First-principles data

| Crystal | Symmetry | System | Method | Mean isomer shift against CaSnO3 or SnO2 [mm/s] |
|---|---|---|---|---|
| Ho-V-Sn compound HoV6Sn6 | P6/mmm, #191 | 119Sn Mössbauer spectrum | r²SCAN | 1.79 |
| Sc-Zr-Pt-Sn compound ScZrPt2Sn2 | R3m, #160 | 119Sn Mössbauer spectrum | r²SCAN | 1.55 |
| Rb2Sn2(NH3) | P2_1/c, #14 | 119Sn Mössbauer spectrum | r2SCAN+rVV10 | 2.26 |
| Zr-Pd-Pt-Sn compound Zr2PdPtSn2 | Pm, #6 | 119Sn Mössbauer spectrum | r²SCAN | 1.52 |
| barium cobalt tin oxide BaCo2Sn4O11 | C2/c, #15 | 119Sn Mössbauer spectrum | r²SCAN | 0.22 |
| Y-Au-Sn compound Y2AuSn3 | Fmmm, #69 | 119Sn Mössbauer spectrum | r²SCAN | 1.79 |
| Cu3Sn4 | R-3m | 119Sn Mössbauer spectrum | r²SCAN | 2.26 |
| Sn3Bi2 | Immm | 119Sn Mössbauer spectrum | r2SCAN+rVV10 | 2.76 |